Simulation summary

According to PBEsol on r2SCAN geometries, Cd migration by the vacancy mechanism in ZrSi2 (Cmcm) (on Si's site, paired with a vacancy of Si, axes c < a < b) (remark: the same calculation in r2SCAN missed its lab check) has an extrinsic diffusion activation energy (fixed vacancy concentration) of 1.26 eV.
According to HSE06 on r2SCAN geometries, an O atom (bonded to 2 In and 1 Ga; 2.92 Å from the defect) at an O vacancy (charge +2; the missing O was bonded to 1 In and 2 Ga; nearest metals Ga at 2.1 Å, Ga at 2.4 Å, Ga at 2.8 Å, In at 3.2 Å and Ga at 3.4 Å) in amorphous oxide of In and Ga in the atomic ratio 1:2 (remark: such values missed their lab check; a learned potential made the glass; includes a lasting rearrangement of the glass) has a ¹⁷O NMR quadrupolar coupling parameter C_Q of 5.23 MHz.
At the optB86b-vdW on r2SCAN geometries level, a substitutional Ga impurity at the Sc site in cubic ScAl (Pm-3m, no. 221) (chemical-potential range limited by precipitation of the pure elements or by vacancies forming spontaneously, without other compounds as competing phases) (remark: not checked against measurements) shows a solution energy of Ga under Sc-rich conditions, relative to bulk Ga of 1.06 eV and a solution energy of Ga under Al-rich conditions, relative to bulk Ga of 0.11 eV.
According to LAK on r2SCAN geometries, an In atom (with a share of the trapped electrons; neighbours O at 2.11, 2.18 and 2.21 Å; nearest metal In at 2.88 Å; 1.95 Å from the defect) at an O vacancy holding one H (charge -1; as H on metal; the missing O was bonded to 3 In; nearest metals In at 1.9 Å, In at 2.0 Å, In at 2.4 Å, In at 3.0 Å and Ga at 3.5 Å) in amorphous oxide with a metal composition of In:Ga:Zn = 3:2:1 (remark: such values missed their lab check, which had only other elements; a learned potential made the glass; metals trap two of the electrons, and in HSE06 such forms are almost never as stable as charge +1) has a ¹¹⁵In quadrupolar coupling constant C_Q of 327 MHz and an electric-field-gradient (EFG) asymmetry η of 0.46.
At the optB86b-vdW on r2SCAN geometries level, vacancy-mediated Ir diffusion in orthorhombic NiSi (Pnma, no. 62) (Ni sublattice, paired with V_Ni, lattice parameters b < a < c) (remark: not checked against measurements) shows an Eb(solute–vacancy), with Eb > 0 for attraction of 0.10 eV.
At the RPBE//rev-vdW-DF2 level, COOH* on C2H5-precovered Ru(10-15), 5.9 C2H5 nm⁻² (lateral cell area: 1.35 nm²) (remark: the same calculation in rev-vdW-DF2 missed its lab check on clean surfaces; the layer rearranges into a higher form than its reference, and a lower one may exist; the layer has a lower arrangement that the search missed; the search may have missed a lower arrangement of the layer) shows an energy of formation from H2O(g), CH4(g) and H2(g) of 2.78 eV and a change in E_ads with respect to the pristine surface (positive = less strongly bound) of 1.29 eV.
At the r2SCAN + Kubo-Greenwood on PBEsol geometries level, randomly placed Cu atoms on Mo sites in cubic Mo (Im-3m, no. 229) (defect-to-lattice-site ratio 12.0:100, frozen ions, orientationally averaged) shows a residual (zero-temperature) resistivity of 56.0 micro-ohm cm and a residual electrical resistivity normalized by defect concentration of 4.7 μΩ cm per % of sites.
According to HSE, Mn on Si's site in zinc-blende SiGe (F-43m) (an ordered alloy, charge -1, spin 2, about Cs symmetry, nucleus: Ge with 3 Si at 2.37 to 2.38 Å and 1 Mn at 2.46 Å, 2.46 Å from the atom with the most spin) (remark: may be spin-contaminated; the isotropic part lacks core polarization) has a smallest-magnitude principal value of the ⁷³Ge hyperfine tensor of 4.83 MHz, a germanium-73 hyperfine tensor eigenvalue with the middle absolute value of 5.08 MHz and a largest-magnitude principal value of the ⁷³Ge hyperfine tensor of 5.23 MHz.